First-principles data

Task: estimate the PBEsol+D3 result for vacancy-ordered double perovskite Rb2SeBr6 (external pressure of 8 GPa) (remark: doubtful).
Answer: mh* (harmonic average over directions) 0.721 m₀

Task: estimate the HSE06+D3 result for C10H14MgN4O8 in P-1 ((001) biaxial strain, ε = -1.5%).
Answer: largest H–ligand distance in the first coordination shell 1.083 Å